Simulation summary

With DFT (r2SCAN), we obtain for a freestanding 1.12-nm-thick (110)-oriented thin film of W [Im-3m] (5 monolayers, 300 K, transport along [1-1-1]) (remark: not checked against measurements) a ballistic conductance divided by width (Gb/W) of 16.4 G₀/nm, a conductance per unit cross-section in the ballistic limit of 1.13 ×10¹⁵ S/m², an area-normalized ballistic conductance relative to bulk of 1.36 and a (σ/τ)/(σ/τ)_bulk at equal constant τ of 1.04.
With PBEsol on rescaled r²SCAN geometries, we obtain for a free-standing [100] nanowire (d = 0.42 nm) of cobalt silicide CoSi₂ [Fm-3m] (6-atom Co₂Si₄ repeat unit, axial transport at 300 K) (remark: not checked against measurements) a ballistic conductance at E − EF = -0.2 eV of 2.06 G₀, a ballistic conductance at E − EF = -0.1 eV of 1.66 G₀, a ballistic conductance at E − EF = +0.1 eV of 2.32 G₀ and a ballistic conductance at E − EF = +0.2 eV of 2.86 G₀.
With DFT (r2SCAN), we obtain for In diffusion in the fcc Cu matrix, away from grain boundaries (remark: this method missed its lab check) a diffusion barrier of the In_CuV_Cu pair of 0.83 eV.
Calculations on the aqueous cleavage of the Si-C bond of SiF-CH2 at a corner of the cage Si4(CH2)6, whose other corners bear H (a cluster model of SiC) by HF2⁻ (3 further explicit waters, etchant at 1 mol/L, an alternative to the lowest path found, direct path with no adduct) with ωB97M-V/SMD//B3LYP-D4 (remark: this method missed its lab check) yield a largest free energy barrier at 25 °C measured from the reactants or any preceding minimum of 165.0 kJ mol⁻¹.
With r²SCAN+rVV10, we obtain for orthorhombic Pca2₁ ZrO₂ ((101) growth plane, +1% biaxial strain) (remark: not checked against measurements) a mean static relative permittivity at constant strain of 26.1, an out-of-plane static relative permittivity of the film, strain-clamped of 24.4, an average ion-clamped dielectric constant ε∞ of 5.06, a static relative permittivity εr along the long axis a at constant strain of 21.8, an εb at fixed strain (static) of 28.8 and an εcc(0) at fixed strain, c being the polar axis of 27.7.
With DFT (r2SCAN), we obtain for an In atom (bonded to 5 O at 2.07 to 2.23 Å) in amorphous phase of InGaZnO₄ (270 K/ps quench) (no defects, quench #4) (remark: such values missed their lab check, which had only other elements; a learned potential made the glass; the sign means little, as η is near 1) a ¹¹⁵In NMR quadrupolar coupling parameter C_Q of -116 MHz and an asymmetry parameter of the nuclear quadrupole interaction of 0.92.
Calculations on the reaction TiBr* → Ti* + Br* on Al-terminated Al3Ti(110) with harmonic transition-state theory on rev-vdW-DF2 (remark: this method missed its lab check on barriers; the saddle has no imaginary mode on a rigid slab; the program warned about an electronic state) yield a log10 of the backward rate constant in site⁻¹ s⁻¹ at 300 °C and unit coverages of 9.4.
With DFT (PBEsol), we obtain for the band of the symmetric Si-C stretch of CH3 bonded to Si (one mode per cell) at the reacting site after the step O-H* + SiMe3(NMe2) → O-SiMe3* + HNMe2 on hydroxyl-covered monoclinic HfO₂(001) with 7.6 bridged OH groups per nm² (in-plane cell area of 1.1 nm²) (remark: not checked against measurements; the product may have lower forms; rough, from few k-points) an IR intensity per cell summed over both in-plane directions of 1.0 km/mol.
Calculations on the gas-phase dissociation Zr(O)H⁻ → ZrO + H⁻ with ωB97M-V//ωB97X-D3(BJ) (remark: not checked against measurements; a ground state's spin is unsure; spin-contaminated) yield an E_diss at 0 K of 3.19 eV.
Calculations on magnesium incorporated at one Si lattice site 1.9 Å beneath the NbSi₂(10-12) surface (Si-terminated) with rev-vdW-DF2 yield a h_Mg above the clean-surface top atomic plane of -1.93 Å, a Mg off-centering distance of 0.05 Å, a r(Mg–nearest Si) of 2.62 Å, a r(Mg–nearest Nb) of 2.70 Å, a net charge on magnesium (Bader partitioning) of 1.44 e and a greatest distance moved by a host atom of 0.25 Å.
With r²SCAN-D4//PBE0-D3(BJ), we obtain for the gas-phase reaction Zr(nBu)(NMe2)3 → Zr(NMe2)3 + nBu (remark: not checked against measurements) a bond dissociation enthalpy (BDE) at 298 K of 264.1 kJ mol⁻¹.
With HSE06 + transition-state theory with a kT/h prefactor, we obtain for a regular Al-O bond near the interface of Al2O3 on Al0.25Ga0.75N(0001) (1.6 Å into the amorphous Al2O3 from interface 1, the Ga face, (0001), of Al0.25Ga0.75N against Al2O3, total charge 0, reaction: Al-O + H2 → Al-H + H-O) (remark: one path at one site in one model; not checked against measurements) a log10 of the forward rate constant (s⁻¹) from the ZPE-corrected barrier at 125 °C of 8.8 and a log10 of the forward rate constant (s⁻¹) from the ZPE-corrected barrier at 400 °C of 10.7.